According to detailed balance with unit sticking on optB88-vdW//rev-vdW-DF2, Al(N(CH3)2)2(CH3) adsorbed on Al-terminated D023-ZrAl3(110) (remark: the same calculation in rev-vdW-DF2 missed its lab check on binding energies) has a log10 of the desorption rate constant in s⁻¹ at 200 °C of -8.9, a log10 of the desorption rate constant in s⁻¹ at 300 °C of -3.8 and a log10 of the desorption rate constant in s⁻¹ at 400 °C of -0.3. According to DD-PBE0 + transition-state theory with r²SCAN prefactors, an O vacancy in amorphous In-Si oxide (In:Si = 14:1) (mean over sites) (remark: a learned potential made the glass; not checked against measurements; leaves out hops that are too fast for the theory, which lowers the mean) has a common logarithm of the vacancy jump frequency in s⁻¹ over the lowest barrier, charge state +2, at 100 °C of 4.3, a common logarithm of the vacancy jump frequency in s⁻¹ over the lowest barrier, charge state +2, at 250 °C of 6.7 and a common logarithm of the vacancy jump frequency in s⁻¹ over the lowest barrier, charge state +2, at 400 °C of 8.0. According to rev-vdW-DF2, the reaction AlH(Me-amd)* → Al(Me-amd)* + H* on Al/Cu-terminated θ-CuAl2(101) (Me-amd: N,N'-dimethylacetamidinate) has an Al–H distance in the transition state, breaking bond of 2.56 Å, an imaginary frequency of the transition state (magnitude, rigid slab) of 171 cm-1, a net QTAIM charge on the adsorbate in the transition state of -0.55 e and a zero-point energy correction to the forward activation energy of -0.03 eV. At the HSE06 level, a missing Si atom close to the Al₂O₃/Si(001) heterointerface (0.4 Å into the Si from interface 2, the lower (001) face of Si against Al2O3, at a site bonded to 2 O + 2 Si) (remark: one site in one model; this method missed its lab check) shows a one third of the trace of the 29Si hyperfine tensor A, atom with the most spin, charge state -1 of -239.6 MHz. According to HSE06 on r²SCAN geometries, an O atom (bonded to 1 In and 3 Zn; 2.02 Å from the defect) at interstitial H (charge +1; as a hydroxyl; nearest metals Zn at 2.2 Å, Zn at 2.3 Å, Zn at 2.5 Å, Zn at 2.7 Å and Zn at 2.7 Å) in amorphous InZnO_x (In/Zn = 1/3) (remark: such values missed their lab check; a learned potential made the glass) has a ¹⁷O quadrupole coupling constant (C_Q) of -2.28 MHz. According to r2SCAN, Be substituting for Si at the 90° Si-core basal Shockley partial in SiC in P6₃mc, No. 186 (4H polytype, Burgers vector 1/3⟨1-100⟩, line along ⟨11-20⟩, glide plane (0001), core structure: glide set, with the double-period reconstruction, one defect per 12.3 Å of line) (remark: not checked against measurements) has a Fermi level above the bulk VBM at which the defect at the core changes between charge states +1 and 0 of 0.56 eV, a Fermi level above the bulk VBM at which the defect at the core changes between charge states 0 and -1 of 1.84 eV, a Fermi level above the bulk VBM at which the defect at the core changes between charge states -1 and -2 of 2.34 eV, a bulk defect level (0/-1) above Ev of 0.14 eV and a bulk defect level (-1/-2) above Ev of 0.81 eV. At the r2SCAN level, the Te_{Sb}-Si_{Sb} associate in zinc blende GaSb (charge 0, Cs symmetry, local vibrational mode: the highest of 3) shows a KE(defect Si)/KE(mode) of 0.80, a mode KE fraction on one Ga (2.42 Å from defect Si) of 0.10, a fraction of the mode's kinetic energy on a Ga atom 2.43 Å from the defect's Si atom (larger fraction of 2 such atoms) of 0.04, a squared amplitude of the normalised mass-weighted eigenvector on a Ga atom 2.43 Å from the defect Si, smaller of 2 such values of 0.04 and a vibration angle of the defect's Si atom from a ⟨100⟩ direction of 15 °. At the HSE06 on r²SCAN geometries level, an In atom (bonded to 6 O; 3.82 Å from the defect) at an O vacancy holding two H (charge +2; as one H on metal and a hydroxyl; the missing O was bonded to 1 In, 2 Ga and 1 Zn; nearest metals Ga at 1.8 Å, Ga at 2.3 Å, In at 2.4 Å, Zn at 2.8 Å and Ga at 3.4 Å) in amorphous multicomponent oxide with In, Ga and Zn cations in a mole ratio of 2:3:1 (remark: such values missed their lab check, which had only other elements; a learned potential made the glass) shows a ¹¹⁵In NQCC (C_Q) of 225 MHz. At the RPBE ΔSCF on r²SCAN+rVV10 geometries level, a surface O atom (bonded to Ru, and to W of the adsorbate; 1.0 Å above the adsorbate-free surface's top heavy atom) beside reacted WCl6 (split into Cl4W (on O and Ru) and 2 × Cl (on Ru)) on Ru(0001), with a quarter layer of O in hcp hollows (2×2) (coverage 0.99 per nm²) (remark: its lab check passed, but had no case like this; other products may be lower) shows an O 1s binding energy (referenced to the Fermi level, calibrated to one measured line) of 530.52 eV. According to HSE06 on r²SCAN geometries, an O atom (bonded to 1 In and 2 Ga at 1.87 to 2.12 Å) in amorphous In-Ga oxide (In:Ga = 1:5) (defect-free, quenched sample 4) (remark: such values missed their lab check; a learned potential made the glass; the sign means little, as η is near 1) has a ¹⁷O quadrupole coupling constant (C_Q) of -3.42 MHz. According to r2SCAN, O bound to the Nb vacancy in NbN in P6̄m2, No. 187 (O next to 2 Nb and 4 N) has a lowest of the three local vibrational mode energies of O (host atoms fixed) of 49 meV, a second-lowest of the three local vibrational mode energies of O (host atoms fixed) of 71 meV and a vibrational quantum hν of O in a rigid host (stiffest of three modes) of 88 meV. According to r2SCAN, substitutional F on the O site in amorphous Ga-Zn-O (Ga:Zn = 5:1) (charge -1, as a fluoride ion, with two electrons trapped near it, with F bonded to Zn at 1.96 Å, Ga at 2.08 Å) (remark: a learned potential made the glass; the ion has left its site, so it's more like an interstitial near a neutral vacancy) has a highest harmonic vibrational frequency of the defect atoms (host fixed) of 414 cm-1 and a Bader effective charge of that F of -0.81 e.